Calculated properties

[DFT (r2SCAN)] LiNbO3-type LiTaO3, Na on the Ta site: Bader charge of the Na atom (defect charge 0) = 0.86 e, Bader charge of the Na atom (defect charge -4) = 0.86 e